| crystal | space group | case | method | remark | surface energy σ [J/m²] |
|---|---|---|---|---|---|
| cuprostibite (dicopper antimonide) | - | (001) slab, 6.1 Å film | PET-OMat-S (machine-learned potential) | - | 0.6 |
| tetragonal rutile stannic oxide | - | (100) slab, 4.8 Å film | MACE-MPA-0+D3(BJ) (machine-learned potential) | - | 1.4 |
| orthorhombic nickel germanide | - | (100) slab, 5.4 Å film | GGA-PBE | - | 1.6 |
| hcp Sc | P63/mmc | (10-10) surface, 11.5 Å film | LDA | doubtful: it includes the strain energy of another functional's geometry | 1.3 |